First-principles data

Formula	System	Functional	Remark	Result
amorphous SiO<sub>2</sub> with 4.1 OH/nm²	reaction O-H* + Mo(MeCp)(CO)2(NO) → O-Mo(CO)2(NO)* + MeCpH (Mo(MeCp)(CO)2(NO) = dicarbonyl(methylcyclopentadienyl)(nitrosyl)molybdenum) at a full inhibitor layer of bis(dimethylamino)dimethylsilane (bound by SiMe2(NMe2)2 + H* → SiC4H12N* + C2H7N; 2.1 per nm²), less one molecule per cell,, 1.45 nm² cell, gas at 10 Pa	transition-state theory on HSE06-D3(BJ)//r2SCAN+rVV10	not checked against measurements; a higher saddle may lie on the way; an unconfirmed saddle; one patch of a glass that a learned potential made; the reference layer relaxed to a lower form; the slab has a lower form; with estimated vibrations	log10 of the net rate per site in s⁻¹ at 150 °C, ignoring competing reactions -13.8; log10 of the net rate per site in s⁻¹ at 250 °C, ignoring competing reactions -11.6; log10 of the net rate per site in s⁻¹ at 350 °C, ignoring competing reactions -10.0
clean (100)-oriented TiN surface	reaction [C4H7O]* + Mo(CO)6 → [C4H7O]Mo(CO)5* + CO at a full inhibitor layer of butanal (bound by butanal → C4H7O* + ½ H2; 5.6 per nm²), 1.78 nm² cell, gas at 10 Pa	transition-state theory on rev-vdW-DF2//r2SCAN+rVV10	not checked against measurements; an unconfirmed saddle; the separated products may be too high; with estimated vibrations	log10 of the net rate per site in s⁻¹ at 150 °C, ignoring competing reactions -31.1; log10 of the net rate per site in s⁻¹ at 250 °C, ignoring competing reactions -25.6; log10 of the net rate per site in s⁻¹ at 350 °C, ignoring competing reactions -21.7
bare Ru(0001)	reaction Ru(tmm)(CO)3 → C7H5O3Ru* + H* (by C-H scission; Ru(tmm)(CO)3 = tricarbonyl(trimethylenemethane)ruthenium) at a full inhibitor layer of dichlorodimethylsilane (bound by SiMe2Cl2 → SiC2H5Cl2* + ½ H2; 2.5 per nm²), 1.57 nm² cell, gas at 10 Pa	transition-state theory on r2SCAN+rVV10	not checked against measurements; a higher saddle may lie on the way; an unconfirmed saddle; may include the layer's own decomposition; other bonds change too; the true top may be higher; with estimated vibrations	log10 of the net rate per site in s⁻¹ at 150 °C, ignoring competing reactions 4.2; log10 of the net rate per site in s⁻¹ at 250 °C, ignoring competing reactions 4.2; log10 of the net rate per site in s⁻¹ at 350 °C, ignoring competing reactions 4.1
amorphous HfO<sub>2</sub> with 6.7 OH/nm²	reaction [C6H5FN]* + HfCl4 → Cl* + [C6H5FN]HfCl3 at a full inhibitor layer of FC6H4NH2 (bound by FC6H4NH2 + OH* → C6H5NF* + H2O; 3.3 per nm²), less one molecule per cell,, 1.19 nm² cell, gas at 10 Pa	transition-state theory on HSE06-D3(BJ)//r2SCAN+rVV10	not checked against measurements; from a constrained structure, not a true saddle; in the adsorbed product the ligand only bridges to the surface; one patch of a glass that a learned potential made; with estimated vibrations	log10 of the net rate per site in s⁻¹ at 150 °C, ignoring competing reactions -14.5; log10 of the net rate per site in s⁻¹ at 250 °C, ignoring competing reactions -8.6; log10 of the net rate per site in s⁻¹ at 350 °C, ignoring competing reactions -4.1
clean (110) facet of Mo	reaction [C6H13S]* + MoCl5 → Cl* + [C6H13S]MoCl4* at a full inhibitor layer of hexanethiol (bound by HexSH → C6H13S* + ½ H2; 5.9 per nm²), 1.54 nm² cell, gas at 10 Pa	transition-state theory on rev-vdW-DF2//r2SCAN+rVV10	not checked against measurements; each molecule is taken to wait as the bound ion; from a constrained structure, not a true saddle; the adsorbed precursor is ionized, so this holds only at about one per cell; the product can fall back, so it assumes a further step that takes 1 s; the top may be a constrained point on the way into the layer; with estimated vibrations	log10 of the net rate per site in s⁻¹ at 250 °C, ignoring competing reactions -17.7; log10 of the net rate per site in s⁻¹ at 400 °C, ignoring competing reactions -13.9; log10 of the net rate per site in s⁻¹ at 550 °C, ignoring competing reactions -11.5
clean (111) facet of Cu	reaction AlCl3 → AlCl2* + Cl* at a full inhibitor layer of aniline (bound by aniline → C6H6N* + ½ H2; 5.4 per nm²), less one molecule per cell,, 1.48 nm² cell, gas at 10 Pa	transition-state theory on rev-vdW-DF2//r2SCAN+rVV10	not checked against measurements; from a constrained structure, not a true saddle; the product can fall back, so it assumes a further step that takes 1 s; the top may be a constrained point on the way into the layer; with estimated vibrations	log10 of the net rate per site in s⁻¹ at 150 °C, ignoring competing reactions -10.2; log10 of the net rate per site in s⁻¹ at 250 °C, ignoring competing reactions -10.5; log10 of the net rate per site in s⁻¹ at 350 °C, ignoring competing reactions -10.7
clean (110) facet of W	reaction HfCl4 → HfCl3* + Cl* at a full inhibitor layer of (tert-butyl)(dimethylamino)dimethylsilane (bound by SiMe2(tBu)(NMe2) → SiC8H20N* + ½ H2; 2.0 per nm²), 1.48 nm² cell, gas at 10 Pa	transition-state theory on optB88-vdW//r2SCAN+rVV10	not checked against measurements; from a constrained structure, not a true saddle; the inhibitors move aside, over an unknown barrier; the top may be a constrained point on the way into the layer; with estimated vibrations	log10 of the net rate per site in s⁻¹ at 150 °C, ignoring competing reactions -13.7; log10 of the net rate per site in s⁻¹ at 250 °C, ignoring competing reactions -11.2; log10 of the net rate per site in s⁻¹ at 350 °C, ignoring competing reactions -9.7